- Hf4PtCu [P4/mmm]: PBEsol density of states within about 0.2 eV of the Fermi level 0.586 states/eV per atom, shear modulus (Hill average) 57.96 GPa, Young's modulus (Hill average) 153.5 GPa, elastic constant C11 228.3 GPa, elastic constant C12 90.21 GPa, elastic constant C13 125.8 GPa